DFT results

DD-PBE0 gives amorphous Ga_2Zn_1O_x (remark: a learned potential made the glass; larger cells give narrower gaps) a calculated band gap including tail states of 4.44 eV.